[hybrid DFT (HSE06)] CuPdSrGe2 (I-4m2): atomic volume = 19 Å^3/atom
[optPBE-vdW] AlB2N3 (P3m1), uniaxial strain ε = -0.5% along [11-20]: atomic volume = 8 Å^3/atom
[DFT (r2SCAN)] PdMn2V3 (P4/mmm): atomic volume = 13 Å^3/atom
[HSE06+D3(BJ)] ordered ZrSe0.75S1.25 (Cm): atomic volume = 23 Å^3/atom
[HISS] NiIr2Ba (R3m): atomic volume = 22 Å^3/atom
[DFT (LDA)] Ga2Zn2Y (Fmmm): atomic volume = 17 Å^3/atom
[DFT (r2SCAN)] Sr2SiGeO6 (P21): atomic volume = 15 Å^3/atom
[DFT (LDA)] Al2ZnMgSr (Imm2): atomic volume = 22 Å^3/atom
[PET-OMat-S (machine-learned potential)] Mg3ZnO4 (Pmm2), +1.5% biaxial strain in the (001) plane: atomic volume = 12 Å^3/atom
[DFT (PBEsol)] NbTiSi2 (Amm2): atomic volume = 15 Å^3/atom
[DFT (r2SCAN)] TiRh5 (Cmmm): atomic volume = 14 Å^3/atom
[DFT (PBEsol)] AlCuCo (I4mm): atomic volume = 12 Å^3/atom
[DFT (r2SCAN)] ordered Ga0.25Al0.75As0.5P0.25Sb0.25 (Pm), biaxial ε_∥ = +1%, (001) plane: atomic volume = 24 Å^3/atom
[DFT (r2SCAN)] NiCs2F5 (P4/mmm), uniaxial strain ε = -3.6% along [001]: atomic volume = 21 Å^3/atom
[HSEsol] Fe6AlGaSi4 (I4/mmm), +1.5% uniaxial strain along [001]: atomic volume = 10 Å^3/atom
[DFT (r2SCAN)] Nb2Ti2C3 (I4/mmm): atomic volume = 12 Å^3/atom